DFT results

[r²SCAN+U with the gap of HSE06, with independent particles] CaFe3Ti4O12 (calcium iron titanium oxide) (space group Im-3): film's extinction coefficient k at 365 nm = 0.44, film's refractive index n at 365 nm = 2.71
[HSE06] tetragonal BaO2 (space group I4/mmm): calculated least direct gap = 3.84 eV, calculated band gap with spin-orbit coupling = 3.83 eV
[r2SCAN] Zr3AlO (space group Cmcm): net moment = 0.00 μB per atom
[r2SCAN] Sc5ZrN4 (scandium zirconium nitride) (space group C2/m): volume = 14.1 Å³ per atom
[r2SCAN] CuNi2O4 (copper nickel oxide) (space group Fd-3m): net moment = 0.14 μB per atom
[r2SCAN] Sc4BSe3 (space group R-3m), (01-15) surface plane: work function = 2.95 eV
[r2SCAN] Ag2GeSeS2 (space group Cc): shear modulus = 13 GPa, Young's modulus = 35 GPa
[r2SCAN] NdMgHg (space group P-62m): shear modulus = 26 GPa, Young's modulus = 67 GPa
[HSE06] tetragonal WBaO4: calculated least direct gap = 6.35 eV
[r²SCAN+rVV10, from the optical spectrum] Mn2Al intermetallic (space group I4/mmm): plasma energy of the free electrons = 4.07 eV
[r2SCAN] Sc2BiSe (scandium bismuth selenide) (space group R-3m), (10-14) surface plane: surface energy = 0.45 J/m²
[r2SCAN] MoN2 (space group P-6m2): volume = 9.4 Å³ per atom
[r²SCAN, from the optical spectrum] Ni4Ca3B4N3 (space group I4/mmm): plasma energy of the free electrons = 3.47 eV
[HSE06] PbSiTeO6 (space group P312): calculated least direct gap = 4.23 eV, density = 6.47 g/cm³, energy above competing phases = 21 meV/atom
[r2SCAN] Ag5Ga intermetallic (space group C2/m): bulk modulus = 100 GPa
[r²SCAN+rVV10] BiSbTe3 (space group R3m): lattice thermal conductivity along a at 300 K by the Boltzmann equation in r2SCAN = 1.84 W/(m K), lattice thermal conductivity along b at 300 K by the Boltzmann equation in r2SCAN = 1.84 W/(m K), lattice thermal conductivity along c at 300 K by the Boltzmann equation in r2SCAN = 0.62 W/(m K), free path beyond which half of the heat is carried at 300 K by the Boltzmann equation in r2SCAN = 20.9 nm, mean lattice thermal conductivity with one isotope of each element at 300 K by the Boltzmann equation in r2SCAN = 1.44 W/(m K), share of the heat-carrying phonons' scattering that is by four-phonon collisions at 300 K by the Boltzmann equation in r2SCAN = 8.3 % [experiment: BiSbTe3 (R-3m): thermal conductivity = 0.6 W/(m K) (single crystal, in the basal plane, 298 K, lattice part, p-type), thermal conductivity = 1 W/(m K) (lattice part, p-type)]